Computed values

At the r²SCAN+rVV10 level, VO(AsO4) (P21/c) (at 300 K) shows a median speed of heat-carrying phonons along the lowest-κ direction of 2.0 km s⁻¹ and a median heat-carrier lifetime in the least thermally conductive direction of 14 ps.
According to r²SCAN+rVV10, CsCd$_4$As$_3$ (P4/mmm) (temp. 300 K) has a median heat-carrier speed in the most thermally conductive direction of 1.1 km s⁻¹ and a median lifetime of heat-carrying phonons along the direction of highest thermal conductivity of 9.2 ps.